SiCl4 adsorbed on fluorinated monoclinic ZrO2(001), with 7.5 bridging F per nm², coverage 0.93 per nm², intact by r2SCAN+rVV10 (remark: at best metastable, as a reacted form is lower in r2SCAN+rVV10) => shortest bond from adsorbate Cl to surface Zr 3.04 Å, largest Δr(Si–Cl) upon adsorption 0.032 Å